{"compound": "In5Al2P4As3", "space_group": "R3m", "method": "PBEsol", "calculated band gap [eV]": 0.48}
{"compound": "Zr-Cu-In compound ZrCuIn", "space_group": "No. 186", "method": "rev-vdW-DF2", "density of states within about 0.2 eV of the Fermi level [states/eV per atom]": 0.313}
{"compound": "Ba₂AlNbO₆ (barium aluminum niobium oxide)", "space_group": "No. 225", "method": "r2SCAN", "remark": "without LO-TO splitting", "top optical phonon [cm⁻¹]": 762}
{"compound": "B7N4P3", "space_group": "I-4m2", "method": "r2SCAN", "remark": "doubtful", "hole mass (harmonic mean over directions) [m_e]": 0.344}
{"compound": "HgAlInSe₄ (mercury aluminum indium selenide)", "space_group": "No. 82", "method": "HSE06", "remark": "doubtful: it includes the strain energy of another functional's geometry", "energy of mixing from HgIn2Se4 and HgAl2Se4 in the I-4 structure [meV/atom]": -2.867}
{"compound": "Ba-Ag compound Ba₂Ag", "space_group": "No. 164", "method": "PBEsol", "elastic Debye temperature [K]": 97.44}
{"compound": "Pt5In", "space_group": "P-62m", "system": "+1.6% biaxial strain in the (0001) plane, other dimensions held", "method": "PET-OMat-S (machine-learned potential)", "lowest optical phonon at the zone centre (negative if imaginary) [cm⁻¹]": 56.96}
{"compound": "MgYIr2In2", "space_group": "P-3m1", "method": "SevenNet-0 (machine-learned potential)", "remark": "doubtful: it relaxed to a cell whose proportions differ from the given one's by over 8%; without LO-TO splitting", "top optical phonon [cm⁻¹]": 272}
{"compound": "Ta-Nb-Au compound Ta₂NbAu", "space_group": "No. 123", "method": "WC", "density of states within about 0.2 eV of the Fermi level [states/eV per atom]": 0.893, "mean Fermi velocity [10⁵ m/s]": 3.820}
{"compound": "H4MgCdO4", "space_group": "P1", "method": "r2SCAN", "density [g/cm³]": 3.823, "mean distance to the nearest neighbour [Å]": 1.205, "lattice constant a [Å]": 3.215, "lattice constant b [Å]": 5.521, "lattice constant c [Å]": 5.918, "mean distance from Cd to its 6 nearest neighbours [Å]": 2.321}
{"compound": "ordered Mg₀.₂Zn₀.₈Se₀.₄Te₀.₆", "space_group": "No. 119", "method": "HISS+SOC", "calculated band gap [eV]": 2.14}
{"compound": "YSc₂InN₄ (yttrium scandium indium nitride)", "space_group": "No. 139", "system": "+2% [110] uniaxial strain, lateral dimensions fixed", "method": "DD-RSH-CAM", "calculated band gap [eV]": 1.72}